RPBE gives arsenic incorporated on the carbon sublattice in tetragonal Li2Fe2CS (P4mm, #99) (1 out of 4) (remark: doubtful) a mean density of states in a window of roughly ±0.4 eV centred on EF of 0.432 states/eV per atom.
SCAN gives tetragonal CuO (P42/mmc, #131) a mean density of states in a window of roughly ±0.4 eV centred on EF of 0.561 states/eV per atom.
optB88-vdW gives a neutral Si-on-W antisite (next to 4 Ge and 6 Si) in W2Mo2Ge3Si5 (Pm) (24-atom cell) a mean density of states in a window of roughly ±0.4 eV centred on EF of 0.329 states/eV per atom.
DFT (LDA) gives hexagonal WNbO4 (P-6m2, #187) (remark: doubtful) a mean density of states in a window of roughly ±0.4 eV centred on EF of 0.328 states/eV per atom.
DFT-PBEsol predicts that bismuth incorporated on the tin sublattice in antifluorite Mg2Sn (Fm-3m, #225) (1 out of 8) has a mean density of states in a window of roughly ±0.4 eV centred on EF of 0.150 states/eV per atom.
DFT-PBE predicts that oxygen incorporated on the carbon sublattice in WC-type TaC (1 out of 18) has a mean density of states in a window of roughly ±0.4 eV centred on EF of 0.689 states/eV per atom.
DFT-PBEsol gives a neutral missing oxygen atom (next to 2 Nb) in tetragonal Ba2FeNbO6 (P4/mmm, #123) (30-atom supercell) (remark: not the ground state) a mean density of states in a window of roughly ±0.4 eV centred on EF of 0.280 states/eV per atom, a spin polarisation near the Fermi level of -43.66 %, a total spin moment per cell of 11.46 Bohr magnetons and a largest atomic spin magnetic moment of 3.181 Bohr magnetons.
DFT (LDA) predicts that a 2D sheet of WSnS3Se has a mean density of states in a window of roughly ±0.4 eV centred on EF of 0.351 states/eV per atom.
DFT-PBE predicts that tellurium incorporated on the selenium sublattice in cubic CoSe2 (Pa-3, #205) (dopant: Te, 12.5%) has a mean density of states in a window of roughly ±0.4 eV centred on EF of 0.597 states/eV per atom, a spin polarisation near the Fermi level of 10.79 %, a total spin moment per cell of 2.85 Bohr magnetons and a largest atomic spin magnetic moment of 0.902 Bohr magnetons.
LAK predicts that rhombohedral Hf2CN (R-3m, #166) (-0.5% biaxial strain in the (0001) plane ({111} of the parent cubic lattice)) has a mean density of states in a window of roughly ±0.4 eV centred on EF of 0.209 states/eV per atom.
DFT-PBE gives cobalt incorporated on the platinum sublattice (site 2 of 2) in orthorhombic PdPt3Si4 (Amm2, #38) (dopant: Co, 8.33%) a mean density of states in a window of roughly ±0.4 eV centred on EF of 0.144 states/eV per atom.
AM05 gives selenium incorporated on the bromine sublattice in hexagonal Ti2PBr (P-6m2, #187) (with 25% selenium and +2% equibiaxial strain parallel to (0001) in the ordered crystal's frame) a mean density of states in a window of roughly ±0.4 eV centred on EF of 0.834 states/eV per atom.
DFT-PBE gives Hf4Co7Ge6 (Im-3m) a mean density of states in a window of roughly ±0.4 eV centred on EF of 0.481 states/eV per atom.
LAK predicts that rhombohedral Hf4ZrN5 (R-3m, #166) has a mean density of states in a window of roughly ±0.4 eV centred on EF of 0.305 states/eV per atom.
DFT-PBEsol gives L12 Ni3Pt (Pm-3m) (remark: doubtful: the average over energy may be far from the value at the Fermi level itself, and can even change the other way) a mean density of states in a window of roughly ±0.4 eV centred on EF of 1.494 states/eV per atom.
DFT-PBE predicts that lead incorporated on the hafnium sublattice in hexagonal HfWN2 (P-6m2, #187) (1 out of 9) (remark: doubtful) has a mean density of states in a window of roughly ±0.4 eV centred on EF of 0.093 states/eV per atom.